Simulation summary

## Pt9FeCr2 (P4/mmm, no. 123), point defect Pt_Cr^0, relative to the pure elements, supercell of 48 atoms
SevenNet-l3i5 (machine-learned potential) results
defect formation energy: 1.38 eV

## Ni5Co4Fe4 (I4/m, no. 87), point defect v_Ni^0 (next to 4 Fe and 8 Ni), relative to the pure elements, supercell of 26 atoms
AM05 results
remark: doubtful: it includes the strain energy of another functional's geometry
defect formation energy: 2.10 eV

## Sn7Si9 (Cm), neutral Sn-on-Si antisite (site 2 of 9), 48-atom cell, Si-rich
PBEsol results
defect formation energy: -0.30 eV

## Zr3La4O12 (R-3, no. 148), point defect v_O^0 (3-fold site), relative to the pure elements, supercell of 38 atoms
BLYP results
remark: doubtful: it includes the strain energy of another functional's geometry
defect formation energy: 6.44 eV

## VTi2ZrN4 (F222, no. 22), point defect Ti_V^0, relative to the pure elements, supercell of 32 atoms
PBEsol results
defect formation energy: -1.74 eV

## ordered Cd0.875Hg0.125Se (P3m1, no. 156), point defect v_Se^0 (site 6 of 8), relative to the pure elements, supercell of 48 atoms
HSE06 results
remark: doubtful: it includes the strain energy of another functional's geometry
defect formation energy: 3.17 eV

## MoW2Ta (F-43m, no. 216), point defect Mo_W^0 (next to 4 Mo and 4 W), relative to the pure elements, supercell of 32 atoms
HSE06 results
remark: doubtful: it includes the strain energy of another functional's geometry
defect formation energy: 0.10 eV

## Cu3Pt5 (R-3m, no. 166), point defect v_Pt^0 (site 2 of 3), 32-atom cell, Cu-rich growth conditions
rMS-RPBEl results
remark: doubtful: it includes the strain energy of another functional's geometry
defect formation energy: 1.36 eV

## La3Y3ScSe8 (R-3m), neutral Sc-on-La antisite, 30-atom cell, from the pure elements
PBEsol results
defect formation energy: 1.03 eV

## Ba3Ge2Si2 (Immm), neutral Ge interstitial, 35-atom cell, from the pure elements
PET-OMAD-S (machine-learned potential) results
defect formation energy: 0.89 eV

## Mo3TaSSe7 (P3m1, no. 156), point defect v_Mo^0 (site 2 of 3), relative to the pure elements, supercell of 36 atoms
rev-vdW-DF2 results
defect formation energy: 5.27 eV

## ordered Cd0.6Zn0.4S0.6Se0.4 (Imm2, no. 44), point defect v_Cd^0 (next to 2 S and 2 Se), relative to the pure elements, supercell of 30 atoms
HSE06 results
remark: doubtful: it includes the strain energy of another functional's geometry
defect formation energy: 3.42 eV

## Ga4Al3N3P4 (Cm), neutral Al vacancy (next to 1 N), 42-atom cell, from the pure elements
PBEsol results
defect formation energy: 3.20 eV

## Co4Ni3 (P63/m), neutral Co vacancy (next to 9 Co and 3 Ni), 28-atom cell, Ni-rich
SOGGA results
remark: doubtful: it includes the strain energy of another functional's geometry
defect formation energy: 2.26 eV

## Ta2Nb3C2N3 (P3m1), neutral N vacancy (site 2 of 3), 40-atom cell, from the pure elements
HSE06 results
remark: doubtful: it includes the strain energy of another functional's geometry
defect formation energy: 3.76 eV

## Cu6PdPt (P4/mmm, no. 123), point defect v_Pt^0, relative to the pure elements, supercell of 32 atoms
r2SCAN+SOC results
remark: doubtful: it includes the strain energy of another functional's geometry
defect formation energy: 1.92 eV